First-principles data

We ran hybrid DFT (HSE06) on N on O's site next to Y on Zr's site in monoclinic ZrO2 (space group P21/c) (charge -1, spin 1/2, on the O site with 4 Zr at a mean 2.21 Å, about C1 symmetry, nucleus: Zr with 6 O at 2.07 to 2.25 Å and 1 N at 2.25 Å, 2.25 Å from the atom with the most spin) (remark: this charge is never the stable one; the isotropic part is numerically unsure by about 3 MHz; the isotropic part lacks core polarization) and found that its isotropic ⁹¹Zr hyperfine coupling a is 10.5 MHz.